DFT results

| compound | case | method | remark | result |
|---|---|---|---|---|
| W(110) (clean surface) | reaction HfCp(NMe2)3 → C11H22HfN3* + H* (by C-H scission; HfCp(NMe2)3 = (cyclopentadienyl)tris(dimethylamido)hafnium) at a full inhibitor layer of hexanethiol (bound by HexSH → C6H13S* + ½ H2; 6.1 per nm²), less one molecule per cell,, 1.48 nm² cell | rev-vdW-DF2//r2SCAN+rVV10 | not checked against measurements; from a constrained structure, not a true saddle; the inhibitors move aside, over an unknown barrier; the reference layer relaxed to a lower form | ΔETS (vs. separated reactants) 5.43 eV; ΔE‡ (from the adsorbed state) 6.11 eV; increase in TS energy caused by the inhibitor, relative to the uninhibited surface, each at its best site 8.10 eV |
| hydrogenated amorphous silicon carbonitride (SiCN:H) with 39% H (modelled as Si36N22C28H54) | reaction Si-CH3 + HBr → Si-Br + CH4 of one molecule with one Si-CH3 bond, mean over 3 typical bonds | r2SCAN+rVV10 | barely checked against measurements; the glass is a bond-switching model; probably about 0.2 eV too low, to judge by coupled cluster on molecules; at some sites a higher saddle may lie on the way | E(TS) − E(free molecule) − E(empty glass) 0.98 eV; energy barrier relative to the most stable pre-reaction complex at the bond 1.18 eV |
| amorphous Si3N4 with surface densities of 4.3 NH2 and 4.3 NH per nm² | reaction [C6H5S]* + HfCl4 → Cl* + [C6H5S]HfCl3 at a full inhibitor layer of benzenethiol (bound by PhSH + NH2* → C6H5S* + NH3; 3.4 per nm²), less one molecule per cell,, 1.16 nm² cell | optB88-vdW//r2SCAN+rVV10 | not checked against measurements; an unconfirmed saddle; its edge-sharing tetrahedra may be unusually reactive; one patch of a glass that a learned potential made; the slab has a lower form | ΔETS (vs. separated reactants) 0.40 eV; ΔE‡ (from the adsorbed state) 1.78 eV |
| amorphous Al2O3 surface with an OH density of 7.2 nm⁻² | reaction Mo(CO)6 → Mo(CO)5* + CO at a full inhibitor layer of ethanol (bound by EtOH + OH* → C2H5O* + H2O; 5.4 per nm²), 1.11 nm² cell | optB88-vdW//r2SCAN+rVV10 | not checked against measurements; a higher saddle may lie on the way; a surface atom is drawn up, over an unknown barrier; an unconfirmed saddle; one patch of a glass that a learned potential made; the slab has a lower form | ΔETS (vs. separated reactants) 2.01 eV; ΔE‡ (from the adsorbed state) 2.77 eV |
| Cu2O(100) with 5.6 bridging OH per 100 Å² (model for the native oxide on copper) | reaction O-H* + Ru(tmm)(CO)3 → O-Ru(CO)3(tmm·H)* (Ru(tmm)(CO)3 = tricarbonyl(trimethylenemethane)ruthenium) at a full inhibitor layer of bis(dimethylamino)dimethylsilane (bound by SiMe2(NMe2)2 + H* → SiC4H12N* + C2H7N; 1.4 per nm²), 1.43 nm² cell | rev-vdW-DF2//r2SCAN+rVV10 | not checked against measurements | ΔETS (vs. separated reactants) 1.02 eV; ΔE‡ (from the adsorbed state) 1.51 eV; increase in TS energy caused by the inhibitor, relative to the uninhibited surface, each at its best site 0.62 eV; E(adsorbed products) − E(separated reactants) 0.52 eV |
| OH-terminated α-quartz SiO2(0001) (geminal silanols, 9.7 OH/nm²) | etch step (*O)2SiF2 + HCl(g) + H2O(g) → (*O)SiClF2 + *OH + H2O(g) (HCl breaking the Si-O back bond, with H2O as the proton's relay), 1.44 nm² cell | HSE06-D3(BJ)//r2SCAN+rVV10 with a CCSD(T) cluster correction | r2SCAN+rVV10 missed its lab check on barriers; a higher saddle may lie on the way; the saddle covers only a later part of the step | transition state energy ETS referenced to the free reactants 0.85 eV |
| pristine amorphous HfO2 | reaction Hf(NEtMe)4 → Hf(NEtMe)3* + NEtMe* (Hf(NEtMe)4 = tetrakis(ethylmethylamido)hafnium), 1.19 nm² cell | HSE06-D3(BJ)//r2SCAN+rVV10 | r2SCAN+rVV10 missed its lab check on barriers; crowded by its periodic images; one patch of a glass that a learned potential made | ΔETS (vs. separated reactants) -3.56 eV |
| pristine (100) surface of TiN | reaction [C4H10O3Si]H* + MoO2Cl2 → [C4H10O3Si]MoOCl2(OH)* at a full inhibitor layer of butyltrihydroxysilane (bound by Si(nBu)(OH)3 → SiC4H11O3* + ½ H2; 5.6 per nm²), less one molecule per cell,, 1.78 nm² cell | rev-vdW-DF2//r2SCAN+rVV10 | not checked against measurements; the top may be a constrained point on the way into the layer | ΔETS (vs. separated reactants) -0.09 eV |
| H-terminated Si(100)-(2×1), one H per surface dimer atom | reaction MoO2Cl2 → MoOCl2* + O*, 1.18 nm² cell | optB88-vdW//r2SCAN+rVV10 | r2SCAN+rVV10 missed its lab check on barriers; a spin crossing wasn't calculated; a structure isn't fully relaxed; the path was followed in a higher electronic state | ΔETS (vs. separated reactants) 0.60 eV |
| bare Ru(0001) | reaction [C6H17N2Si]* + CoCp(CO)2 → [C6H17N2Si]Co(C5H5)(CO)* + CO (CoCp(CO)2 = dicarbonyl(cyclopentadienyl)cobalt) at a full inhibitor layer of bis(dimethylamino)dimethylsilane (bound by SiMe2(NMe2)2 → SiC6H17N2* + ½ H2; 1.9 per nm²), 1.57 nm² cell | optB88-vdW//r2SCAN+rVV10 | not checked against measurements; its electronic state is in doubt | ΔETS (vs. separated reactants) 1.17 eV; ΔE‡ (from the adsorbed state) 1.83 eV |
| OH-containing amorphous SiO2 (OH/Si molar ratio 1/6, cell composition Si36O75H6) | reaction Si-O + NH3 → Si-NH2 + H-O of one molecule with one Si-O bond, at one 1.61 Å bond picked as typical, with the attacked Si bonded to 4 O, and the leaving O to 2 Si at an angle of 156° to the bond | r2SCAN on r2SCAN+rVV10 geometries | barely checked against measurements; the glass is a bond-switching model; probably about 0.2 eV too low, to judge by coupled cluster on molecules | E(TS) − E(free molecule) − E(empty glass) 1.75 eV; energy barrier relative to the most stable pre-reaction complex at the bond 1.86 eV |
| a-SiN:H with 20 at.% H (Si44N62H26 model) | reaction Si-N + H2O → Si-OH + H-N of one molecule with one Si-N bond, at one 1.76 Å bond picked as typical, with the attacked Si bonded to 4 N, and the leaving N to 3 Si at angles of 120° and 122° to the bond | PBE0-D3(BJ) on r2SCAN+rVV10 geometries | barely checked against measurements; the glass is a bond-switching model; probably about 0.2 eV too low, to judge by coupled cluster on molecules; the attacked bond doesn't fully break | E(TS) − E(free molecule) − E(empty glass) 1.76 eV; energy barrier relative to the most stable pre-reaction complex at the bond 2.13 eV |